Task: estimate the ωB97X-D3(BJ) result for gaseous CoS⁺ (quintet, cation of: cobalt monosulfide).
Answer: Co-S distance 2.050 Å